[ωB97M-V//ωB97X-D3(BJ)] gaseous HfH(vinyl)3, name: hydridotrivinylhafnium: Hf 5d weight in the excess-electron MO of the rearranged anion = 58 %, C 2p weight in the excess-electron MO of the rearranged anion = 36 %, part of the additional electron's orbital in the structurally rearranged anion not attributable to the isolated atoms' occupied shells = 5 %, RMS radius of the excess-electron orbital in the rearranged anion = 2.4 Å